Computed values

Crystal, Symmetry, Functional, Volume [Å³/atom]
orthorhombic RhRu₃, Imm2, PET-OMat-S (machine-learned potential), 13.8